DFT results

When a regular C-C bond with added N in interface model 4 of SiO2 on the polar faces of 4H-SiC (1.1 Å into the 4H-SiC from interface 1, the Si face, (0001), of 4H-SiC against SiO2) is calculated with r2SCAN (remark: one site in one model; the defect moves or rebonds away from this site; the passivant doesn't stay bonded at the defect; includes a wider rearrangement of the stack; not checked against measurements), the binding energy (positive if bound) relative to a free N atom (charge +1 before and after) is 6.16 eV.

We ran HISS on O vacancy with added N near the amorphous Al2O3/amorphous InGaZnO4 interface (5.1 Å into the amorphous Al2O3 from interface 2) (remark: one site in one model; includes a wider rearrangement of the stack; a lower structure may be missing; the defect moves or rebonds away from this site; a nearby site is lower; a lower state of another sort isn't counted; an unsure charge correction; not checked against measurements) and found that its binding energy (positive if bound) relative to a free N atom (Fermi level at mid-gap of amorphous InGaZnO4) is 3.66 eV.